Computed values

According to MS1, Mo$_{2}$ZrSnS$_{8}$ (molybdenum zirconium tin sulfide) (space group P2/m) has a mean density of states in a window of roughly ±0.4 eV centred on E$_{F}$ of 0.416 states/eV per atom.
At the r2SCAN+rVV10 level, SiTe2 (space group Pa-3) (-0.8% uniaxial strain along [111]) shows a mean density of states in a window of roughly ±0.4 eV centred on E$_{F}$ of 0.549 states/eV per atom.
At the r²SCAN level, KTi₂PbO₆ (space group #15) shows a mean density of states in a window of roughly ±0.4 eV centred on E$_{F}$ of 0.192 states/eV per atom.
At the optB88-vdW level, SrCuNiP$_{2}$ (strontium copper nickel phosphide) (space group C2) shows a mean density of states in a window of roughly ±0.4 eV centred on E$_{F}$ of 0.344 states/eV per atom.
According to PBEsol, Mg$_{6}$MnAs$_{2}$ (magnesium manganese arsenide) (space group P-62m) (P-62m order with 42% unlike pairs) (remark: not the ground state) has a mean density of states in a window of roughly ±0.4 eV centred on E$_{F}$ of 0.480 states/eV per atom, a spin polarisation near the Fermi level of -25.45 %, a largest on-site spin moment of 3.367 Bohr magnetons and an energy per atom referenced to the P-62m-ordered phase with 50% unlike pairs of 13.71 meV atom⁻¹.
At the PBEsol level, BaPb3 (space group R-3m) (-1.6% biaxial strain in the (0001) plane) shows a mean density of states in a window of roughly ±0.4 eV centred on E$_{F}$ of 0.482 states/eV per atom, an elastic strain energy of 3.929 meV atom⁻¹ and a mean in-plane stress σ$_{∥}$ (positive = tensile) of -1.173 GPa.
According to r2SCAN+rVV10, Hf4ZrSe8Te2 (space group P3m1) has a mean density of states in a window of roughly ±0.4 eV centred on E$_{F}$ of 0.158 states/eV per atom.
According to optB88-vdW, Ba$_{2}$Ru$_{3}$O$_{8}$ (barium ruthenium oxide) (space group C2/m) has a mean density of states in a window of roughly ±0.4 eV centred on E$_{F}$ of 0.679 states/eV per atom.
According to rev-vdW-DF2, W3VS7Te (space group P3m1) (spins ferromagnetic) has a mean density of states in a window of roughly ±0.4 eV centred on E$_{F}$ of 0.204 states/eV per atom, a spin polarisation near the Fermi level of -21.92 % and a largest on-site spin moment of 0.649 Bohr magnetons.
According to HSEsol, Ba3Cu6SiGe2 (space group C2/c) has a mean density of states in a window of roughly ±0.4 eV centred on E$_{F}$ of 0.327 states/eV per atom.
According to LDA, Au$_{6}$In$_{5}$Bi intermetallic (space group R32) (+4.5% uniaxial strain along [1-100], other dimensions held) has a mean density of states in a window of roughly ±0.4 eV centred on E$_{F}$ of 0.394 states/eV per atom.
At the r²SCAN level, TaV$_{3}$O$_{8}$ (tantalum vanadium oxide) (space group R-3) shows a mean density of states in a window of roughly ±0.4 eV centred on E$_{F}$ of 0.352 states/eV per atom, a spin polarisation near the Fermi level of 99.95 %, a G$_{VRH}$ of 96.44 GPa, a polycrystalline Young's modulus (Hill) of 258.3 GPa, a second-order elastic constant C$_{11}$ of 419.2 GPa and a second-order elastic constant C$_{12}$ of 199.7 GPa.
According to PBEsol, Mo$_{2}$CrNbC$_{2}$N$_{2}$ (space group P-3m1) (+1.5% uniaxial strain along [11-20]) has a mean density of states in a window of roughly ±0.4 eV centred on E$_{F}$ of 0.410 states/eV per atom, an elastic strain energy of 3.241 meV atom⁻¹ and a uniaxial stress σ (positive in tension) of 7.135 GPa.
According to r²SCAN, barium ferroniobate (Ba$_{2}$FeNbO$_{6}$) (space group P4/mmm) (P4/mmm order with 33% unlike pairs) has a mean density of states in a window of roughly ±0.4 eV centred on E$_{F}$ of 0.141 states/eV per atom, a spin polarisation near the Fermi level of -53.84 %, a largest on-site spin moment of 4.015 Bohr magnetons and an energy per atom referenced to the Fm-3m atomic arrangement of 33.81 meV atom⁻¹.
At the WC level, Ti$_{3}$W$_{3}$Al$_{2}$C$_{4}$ (titanium tungsten aluminum carbide) (space group P3m1) (+1.6% uniaxial strain along [0001]) shows a mean density of states in a window of roughly ±0.4 eV centred on E$_{F}$ of 0.397 states/eV per atom.
At the PBEsol level, Nb$_{8}$CuNi$_{3}$Pt$_{12}$ intermetallic (space group R-3m) shows a mean density of states in a window of roughly ±0.4 eV centred on E$_{F}$ of 1.073 states/eV per atom.
According to PBEsol, LaCoNiGa$_{5}$ intermetallic (space group C2) has a mean density of states in a window of roughly ±0.4 eV centred on E$_{F}$ of 0.422 states/eV per atom.
According to HSE06, Ga7N2As3Sb2 (space group R3m) (at 2 GPa) has a mean density of states in a window of roughly ±0.4 eV centred on E$_{F}$ of 0.089 states/eV per atom.
At the HSEsol level, Fe$_{2}$MnSiGe (space group P2/m) shows a mean density of states in a window of roughly ±0.4 eV centred on E$_{F}$ of 0.356 states/eV per atom, a spin polarisation near the Fermi level of -27.58 % and a largest on-site spin moment of 3.912 Bohr magnetons.
At the LDA level, Nb$_{3}$VAu$_{2}$ intermetallic (space group P1) shows a mean density of states in a window of roughly ±0.4 eV centred on E$_{F}$ of 0.748 states/eV per atom.
According to MS0, Ni$_{9}$ZnSb$_{2}$ (nickel zinc antimonide) (space group P4/mmm) has a mean density of states in a window of roughly ±0.4 eV centred on E$_{F}$ of 0.563 states/eV per atom, a spin polarisation near the Fermi level of -19.14 % and a largest on-site spin moment of 0.686 Bohr magnetons.
According to r2SCAN-L, Ti$_{6}$O (titanium oxide) (space group P-31c) (+2% biaxial strain in the (0001) plane, other dimensions held) has a mean density of states in a window of roughly ±0.4 eV centred on E$_{F}$ of 0.875 states/eV per atom.
At the HSE06 level, Ti$_{8}$C$_{2}$N$_{3}$ (space group C2/m) (at 6 GPa) shows a mean density of states in a window of roughly ±0.4 eV centred on E$_{F}$ of 0.365 states/eV per atom.
At the r²SCAN level, RuTaO$_{4}$ (ruthenium tantalum oxide) (space group P2/c) shows a mean density of states in a window of roughly ±0.4 eV centred on E$_{F}$ of 0.258 states/eV per atom, a spin polarisation near the Fermi level of -92.34 % and a largest on-site spin moment of 0.732 Bohr magnetons.
At the r²SCAN level, Ti$_{5}$Co$_{2}$ intermetallic (space group C2/c) (at 5 GPa) (remark: doubtful: the cell's symmetry or starting geometry may have kept it from a lower structure) shows a mean density of states in a window of roughly ±0.4 eV centred on E$_{F}$ of 0.927 states/eV per atom.
At the r²SCAN level, YZnPb (space group P63/mmc) (-0.75% biaxial strain in the (11-20) plane) shows a mean density of states in a window of roughly ±0.4 eV centred on E$_{F}$ of 0.167 states/eV per atom, an elastic strain energy of 1.085 meV atom⁻¹ and a mean in-plane stress σ$_{∥}$ (positive = tensile) of -0.953 GPa.
At the LDA level, Sc$_{2}$AsSb (space group R-3m) shows a mean density of states in a window of roughly ±0.4 eV centred on E$_{F}$ of 0.221 states/eV per atom.
At the LDA level, Fe3B (space group I-42m) (-3.6% biaxial strain in the (100) plane) shows a mean density of states in a window of roughly ±0.4 eV centred on E$_{F}$ of 1.204 states/eV per atom, a spin polarisation near the Fermi level of 7.46 % and a largest on-site spin moment of 1.392 Bohr magnetons.
As measured, Fe3O4 (Fd-3m) at ambient pressure has an ordered moment of 3.7 μB (powder, for Fe, 298 K, B (octahedral) site, room temperature uncertain). According to PBEsol, Fe3O4 (space group Cmcm) (at 15 GPa) (remark: not the ground state) has a mean density of states in a window of roughly ±0.4 eV centred on E$_{F}$ of 0.881 states/eV per atom, a spin polarisation near the Fermi level of -48.44 % and a largest on-site spin moment of 3.203 Bohr magnetons.
According to PBEsol, orthorhombic dichromium boride (+3% uniaxial strain along [100]) (remark: doubtful: the average over energy may be far from the value at the Fermi level itself, and can even change the other way) has a mean density of states in a window of roughly ±0.4 eV centred on E$_{F}$ of 0.823 states/eV per atom.
At the PBEsol level, Zr$_{5}$TaRu$_{8}$Ga$_{2}$ intermetallic (space group P2/m) (+1.6% biaxial strain in the (100) plane) shows a mean density of states in a window of roughly ±0.4 eV centred on E$_{F}$ of 0.305 states/eV per atom, an elastic strain energy of 8.195 meV atom⁻¹ and a mean in-plane stress σ$_{∥}$ (positive = tensile) of 5.112 GPa.
According to HSE03, Fe8Au (space group Immm) (spins ferromagnetic) has a mean density of states in a window of roughly ±0.4 eV centred on E$_{F}$ of 0.446 states/eV per atom, a spin polarisation near the Fermi level of -52.47 % and a largest on-site spin moment of 3.092 Bohr magnetons.